{"compound": "α-quartz silicon(IV) oxide", "space_group": "No. 154", "system": "N_O-N_O associate, charge +1, spin 1/2, about C1 symmetry, nucleus: N with 1 N at 1.38 Å and 2 Si at 1.85 to 1.86 Å, part of the defect, 1.38 Å from the atom with the most spin", "method": "r²SCAN on HSE06 geometries", "¹⁴N quadrupole coupling constant e²qQ/h [MHz]": 4.02, "∫(ρ↑ − ρ↓) dV over the atom's Voronoi cell [electrons]": 0.447}
{"compound": "beta-trisilicon tetranitride", "system": "B_Si-C_Si associate, charge 0, spin 1/2, about C1 symmetry, nucleus: N with 3 Si at 1.74 to 1.75 Å, 2.76 Å from the atom with the most spin", "method": "r²SCAN on HSE06 geometries", "¹⁴N quadrupole coupling constant e²qQ/h [MHz]": -1.85, "∫(ρ↑ − ρ↓) dV over the atom's Voronoi cell [electrons]": 0.075}
{"compound": "wurtzite GaN", "space_group": "P63mc", "system": "Co on Ga's site, charge 0, spin 2, about Cs symmetry, nucleus: N with 3 Ga at 1.94 to 1.95 Å and 1 Co at 1.96 Å, 1.96 Å from the atom with the most spin, mean of 3 alike", "method": "r²SCAN on HSE06 geometries", "¹⁴N quadrupole coupling constant e²qQ/h [MHz]": -0.43, "∫(ρ↑ − ρ↓) dV over the atom's Voronoi cell [electrons]": 0.208}
{"compound": "aluminium nitride (AlN)", "system": "O_N-V_Al associate, charge -1, spin 1/2, about C1 symmetry, nucleus: N with 4 Al at 1.88 to 1.90 Å, 2.9 Å from the atom with the most spin", "method": "r²SCAN on HSE06 geometries", "¹⁴N quadrupole coupling constant e²qQ/h [MHz]": -0.04, "∫(ρ↑ − ρ↓) dV over the atom's Voronoi cell [electrons]": 0.030}
{"compound": "sinoite (disilicon dinitride oxide)", "system": "V_N-V_Si associate, charge +1, spin 1, about C1 symmetry, nucleus: N with 1 N at 1.40 Å and 2 Si at 1.82 to 1.95 Å, 5.05 Å from the atom with the most spin", "method": "PBEsol on HSE06 geometries", "remark": "the sign means little, as η is near 1", "¹⁴N quadrupole coupling constant e²qQ/h [MHz]": 4.03}
{"compound": "zinc monoxide (ZnO)", "system": "N_O center, charge +1, spin 1, about C1 symmetry, nucleus: N with 4 Zn at 2.01 to 2.25 Å, part of the defect and with the most spin", "method": "r²SCAN on HSE06 geometries", "remark": "this charge is never the stable one", "¹⁴N quadrupole coupling constant e²qQ/h [MHz]": -4.92, "∫(ρ↑ − ρ↓) dV over the atom's Voronoi cell [electrons]": 1.209}
{"compound": "bixbyite In2O3", "space_group": "Ia-3", "system": "N on O's site next to interstitial F, charge -1, spin 1/2, about C1 symmetry, nucleus: N with 3 In at 2.13 to 2.19 Å, part of the defect and with the most spin", "method": "r²SCAN on HSE06 geometries", "remark": "a lower, rearranged state exists", "¹⁴N quadrupole coupling constant e²qQ/h [MHz]": 5.10, "∫(ρ↑ − ρ↓) dV over the atom's Voronoi cell [electrons]": 0.827}
{"compound": "h-boron nitride", "system": "V_N-H_i associate, at the measured lattice, charge +1, spin 1/2, about Cs symmetry, nucleus: N with 3 B at 1.39 to 1.47 Å, 1.39 Å from the atom with the most spin, mean of 2 alike", "method": "r²SCAN on HSE06 geometries", "remark": "this charge is never the stable one", "¹⁴N quadrupole coupling constant e²qQ/h [MHz]": 0.43, "∫(ρ↑ − ρ↓) dV over the atom's Voronoi cell [electrons]": 0.025}
{"compound": "θ-Al2O3", "space_group": "C2/m", "system": "N on O's site, charge +2, spin 1/2, on the O site with 3 Al at a mean 1.83 Å, about C1 symmetry, nucleus: N with 1 O at 1.38 Å and 2 Al at 1.91 to 2.08 Å, part of the defect and with the most spin", "method": "r²SCAN on HSE06 geometries", "¹⁴N quadrupole coupling constant e²qQ/h [MHz]": -6.95, "∫(ρ↑ − ρ↓) dV over the atom's Voronoi cell [electrons]": 0.701}